DFT results

At the HSE06 level, ordered In₀.₈Ga₀.₂N in P2₁ shows a complexity factor of the electrons in HSE06 of 0.9, an electron mass in HSE06, in the lightest direction of 0.10 mₑ, an electron mass in HSE06, in the heaviest direction of 0.11 mₑ, an assured complexity factor of the electrons in HSE06 of 0.9, an assured density-of-states mass of the electrons in HSE06 of 0.10 mₑ and a least vertical distance from the electrons' band to the next, near its edge, in HSE06, up to 5 eV of 3.02 eV.

According to HSE06, HgTe (mercury telluride) in P3₂21 has a complexity factor of the electrons in HSE06 of 1.2, an electron mass in HSE06, in the lightest direction of 0.19 mₑ, an electron mass in HSE06, in the heaviest direction of 0.34 mₑ, a least vertical distance from the electrons' band to the next, near its edge, in HSE06 of 0.93 eV, an assured complexity factor of the electrons in HSE06 of 1.1 and an assured density-of-states mass of the electrons in HSE06 of 0.29 mₑ.

At the HSE06 level, Cd₆OS₅ in P-4m2 shows a complexity factor of the electrons in HSE06 of 0.9, an electron mass in HSE06, in the lightest direction of 0.18 mₑ, an electron mass in HSE06, in the heaviest direction of 0.19 mₑ, a least vertical distance from the electrons' band to the next, near its edge, in HSE06 of 1.43 eV, an assured complexity factor of the electrons in HSE06 of 0.9 and an assured density-of-states mass of the electrons in HSE06 of 0.17 mₑ.

At the HSE06 level, TlInO2(OH)2 in Pm shows a complexity factor of the electrons in HSE06 of 1, an electron mass in HSE06, in the lightest direction of 0.24 mₑ, an electron mass in HSE06, in the heaviest direction of 0.27 mₑ, an assured complexity factor of the electrons in HSE06 of 1 and an assured density-of-states mass of the electrons in HSE06 of 0.24 mₑ.

According to HSE06, TeO3 in R-3c has a complexity factor of the electrons in HSE06 of 1, an electron mass in HSE06, in the lightest direction of 0.43 mₑ, an electron mass in HSE06, in the heaviest direction of 0.57 mₑ, an assured complexity factor of the electrons in HSE06 of 1, an assured density-of-states mass of the electrons in HSE06 of 0.50 mₑ and a least vertical distance from the electrons' band to the next, near its edge, in HSE06, up to 5 eV of 4.76 eV.